DFT results

When W2O5Cl2 [Cmm2] is calculated with r2SCAN+D4, the computed energy band gap is 1.92 eV.